Crystal, Symmetry, Functional, Result
rhombohedral ordered Ca₂Ge₀.₅Si₀.₅, No. 166, DFT-r2SCAN, mean phonon frequency (Ca) 156 cm-1; mean phonon frequency (Ge) 129 cm-1; mean phonon frequency (Si) 215 cm-1
triclinic Bi₂AgF₁₂, No. 2, r2SCAN+rVV10, mean phonon frequency (Ag) 150 cm-1; mean phonon frequency (Bi) 146 cm-1; mean phonon frequency (F) 285 cm-1
tetragonal SnBeAg₂Se₄, No. 121, r2SCAN+rVV10, mean phonon frequency (Ag) 75 cm-1; mean phonon frequency (Be) 421 cm-1; mean phonon frequency (Sn) 138 cm-1; mean phonon frequency (Se) 149 cm-1
tetragonal ReCr₂O₆, No. 136, r2SCAN+U, mean phonon frequency (Cr) 319 cm-1; mean phonon frequency (Re) 203 cm-1; mean phonon frequency (O) 498 cm-1